Computed values

rVV10 run on PbP (space group C2/m) finished: E_form = 0.10 eV/atom
PET-OMat-S (machine-learned potential) run on 1T-FeCl2, relaxed from C2/m (remark: doubtful: it includes the strain energy of another functional's geometry) finished: E_form = -0.88 eV/atom; vs lab value: FeCl2 (R-3m): formation enthalpy = -342 kJ/mol, or -1.18 eV/atom (298 K)
PBE run on Sn7Si5 (space group Cm) finished: E_form = 0.14 eV/atom
PBE+U run on ordered Rb0.5Li3.5MnO3 (space group C2/m) finished: E_form = -1.92 eV/atom